compound	symmetry	theory	net transport spin polarization along the majority-spin direction [%]	minimum plasma energy ħω_p over all directions [eV]	largest principal plasma frequency [eV]	resistivity–mean free path product [10⁻¹⁶ Ω m²]	(ρλ)_min (best transport axis) [10⁻¹⁶ Ω m²]	product of bulk resistivity and mean free path along the least favourable axis [10⁻¹⁶ Ω m²]
intermetallic NiRu3Al4	P4/mmm	r²SCAN	0.00	4.97	4.99	11.6	11.6	11.6
intermetallic ScHfCuAl3	R3m	r²SCAN	-24	4.11	4.24	13.2	12.7	13.4